Calculated properties

At the r2SCAN ΔSCF on r2SCAN+rVV10 geometries level, an N atom (bonded to H, C and Si, and to Hf of the surface; donating an H bond to O; one of 2 alike) of intact adsorbed SiH2(NHtBu)2 on bare monoclinic HfO2(-111) (coverage 0.76 per nm²) (remark: not checked against measurements; at best metastable, as a reacted form is lower) shows a core-level N 1s binding-energy shift (relative to N bonded to H, C and Si in gaseous SiH2(NHtBu)2) of -0.17 eV, an initial-state part of the N 1s shift (relative to N bonded to H, C and Si in gaseous SiH2(NHtBu)2) of 1.28 eV and a final-state (screening) part of the N 1s shift (relative to N bonded to H, C and Si in gaseous SiH2(NHtBu)2) of -1.45 eV.